(001)-oriented Ca₃InN₃ surface (#63), 10.0 Å film; r2SCAN+rVV10 (remark: doubtful: it includes the strain energy of another functional's geometry); surface energy per unit area: 0.82 J m-2
CuHg2GaTe4 (I-42m), Pb substituting for Cu, 1 in 4; r2SCAN; lattice constant a: 6.396 angstrom; unit cell dimension c: 12.83 angstrom; mean distance between the dopant and its 4 nearest neighbours: 3.087 angstrom; ΔV/V (per-atom volumes): 5.120 %